Simulation summary

AlN (aluminum nitride), -2% (0001) biaxial strain
functional: WC
hole effective mass (harmonic mean over directions): 0.885 m0